First-principles data

| Crystal | Space group | System | Functional | Result |
|---|---|---|---|---|
| tetragonal AgInTe<sub>2</sub> (silver indium telluride) | I-42d, no. 122 | +2.25% uniaxial deformation along [110], cell otherwise fixed | DFT-r2SCAN | ΔE vs. the undeformed cell 3.349 meV atom⁻¹; σ<sub>uniaxial</sub> (tensile > 0) 1.377 GPa |
| trigonal TiSn<sub>3</sub>S<sub>3</sub>Se<sub>5</sub> | P3m1, no. 156 | uniaxial [1-100] strain of +1.6% | optPBE-vdW | ΔE vs. the undeformed cell 1.555 meV atom⁻¹; σ<sub>uniaxial</sub> (tensile > 0) 1.377 GPa |
| orthorhombic ZnCd<sub>4</sub>SSe<sub>4</sub> | Imm2, no. 44 | +3% [100]/[010] shear strain | DFT-r2SCAN | ΔE vs. the undeformed cell 0.784 meV atom⁻¹; shear component of the stress tensor 0.313 GPa |
| tetragonal YSc<sub>2</sub>InN<sub>4</sub> | I-4m2, no. 119 | -1.6% (001) biaxial strain | DFT-PBEsol | ΔE vs. the undeformed cell 8.060 meV atom⁻¹; ⟨σ<sub>∥</sub>⟩ (tension positive) -6.592 GPa |
| rhombohedral TeSe<sub>2</sub> | R-3m, no. 166 | +3% (0001) biaxial strain | vdW-DF-C09 | ΔE vs. the undeformed cell 11.75 meV atom⁻¹; ⟨σ<sub>∥</sub>⟩ (tension positive) 2.204 GPa |
| rhombohedral GaAl<sub>3</sub>AsSb<sub>3</sub> | R3m, no. 160 | uniaxial [1-100] strain of -1.5% | DFT-r2SCAN | ΔE vs. the undeformed cell 1.801 meV atom⁻¹; σ<sub>uniaxial</sub> (tensile > 0) -1.389 GPa |
| AlInGa₂As₃Sb | #38 | +1.5% biaxial strain in the (001) plane | r2SCAN+SOC | ΔE vs. the undeformed cell 3.435 meV atom⁻¹; ⟨σ<sub>∥</sub>⟩ (tension positive) 1.402 GPa |
| rhombohedral Ga<sub>5</sub>Al<sub>2</sub>P<sub>3</sub>Sb<sub>4</sub> | R3m, no. 160 | -1.5% (0001) biaxial strain | PET-OMAD-S (machine-learned potential) | ΔE vs. the undeformed cell 4.387 meV atom⁻¹; ⟨σ<sub>∥</sub>⟩ (tension positive) -1.895 GPa |